1. interface between Si₄O₅N₂ and Si(001), Si dangling bond (backed by three Si, a centre of the Pb family) with As in place of the Si near the interface, distance from interface 1 into the Si: 0.9 Å: r²SCAN (remark: one site in one model; not checked against measurements) passivation reaction energy (negative if exothermic) exchanging atoms with grey As and Si (Fermi level at mid-gap of Si) -1.15 eV